DFT results

- Si(100)(2×1)-H, one H atop each dimer atom, etch step (*Si)2(*SiH)SiCl + HCl(g) → (*Si)(*SiH)SiCl2 + *SiH (HCl breaking the Si-Si back bond), 1.18 nm² slab cell: HSE06-D3(BJ)//r2SCAN+rVV10 (remark: not checked against measurements) adsorption energy before reaction (negative if bound) -0.24 eV
- a bilayer of α-In2Se3-type Ga2S3 (fourfold side down) on α-In2Se3-type Ga2S3 (fourfold side up) in AcBbA CbBaC stacking, sites lettered from the bottom, anions in capitals: optB86b-vdW (remark: not checked against measurements) interlayer shear mode of rigid layers 16.3 cm-1, interlayer breathing mode of rigid layers 28.1 cm-1